First-principles data

At the ωB97X-D3(BJ) level, gaseous CuCp(PMe3) (name: (cyclopentadienyl)(trimethylphosphine)copper) shows a Cu-C distance (center to ligand) of 2.223 Å, a Cu-P distance of 2.136 Å and a Cp-Cu-P angle of 180 degrees.
At the ωB97X-D3(BJ) level, gaseous CuMe2 (name: dimethylcopper) shows a Cu-C distance (center to ligand) of 1.938 Å and a C-Cu-C angle of 130 degrees.
At the PBE0-D3(BJ) level, gaseous CuCp shows a Cu-C distance (centre to ligand) of 2.158 Å, an intrinsic atomic orbital charge on the central Cu of 0.89 e and a Bader charge on the central Cu of 0.54 e.
At the ωB97X-D3(BJ) level, gaseous Cu(CO)3⁻ (singlet, anion of: tricarbonylcopper) shows a Cu-C distance (center to ligand) of 1.824 Å and a C-Cu-C angle of 120 degrees.
According to ωB97X-D3(BJ), the vapor-phase conversion of CuCl and Al(C2H5)3 into Cu(C2H5) and Al(C2H5)2Cl by exchange of ligands has a Cu-C distance (new bond in the first product) of 1.92 Å, a Cu-C Mayer bond order (new bond in the first product) of 1.09, a Hirshfeld charge on the Cu in the first product of 0.26 e, a Al-Cl distance (new bond in the second product) of 2.11 Å, a Al-Cl Mayer bond order (new bond in the second product) of 1.14 and a Hirshfeld charge on the Al in the second product of 0.56 e.
At the ωB97X-D3(BJ) level, the product complex of the gas-phase silylation Cu(P(CH3)3)Cp + SiH4 → Cu(P(CH3)3)(SiH3) + CpH (singlet) shows a Cu-C distance (bond that the reaction breaks) of 2.08 Å, a Cu-C Mayer bond order (bond that the reaction breaks) of 0.98, a H-Si distance (bond that the reaction breaks) of 3.20 Å, a H-Si Mayer bond order (bond that the reaction breaks) of 0.00, a Cu-Si distance (bond that the reaction forms) of 2.31 Å and a Cu-Si Mayer bond order (bond that the reaction forms) of 0.83.
According to ωB97X-D3(BJ), gaseous Cu(C2H4)⁺ (singlet, cation of: (ethylene)copper) has a Cu-C distance (center to ligand) of 2.129 Å.
According to DFT (r2SCAN), the Cu-C pair (Cu on Ir's site and interstitial C) in Ir (Fm-3m) (108-site supercell) has a Cu-C distance (in the most stable configuration found) of 2.04 Å.